First-principles data

1. WAlCu (I4mm): DFT-r2SCAN (remark: doubtful: two programs disagree under PBEsol) RI at 589 nm 3.932, extinction coefficient k at 193 nm 2.269
2. AuCu3 (Pmm2): DFT-r2SCAN (remark: doubtful: two programs disagree under PBEsol) RI at 589 nm 1.567, RI at 193 nm 1.141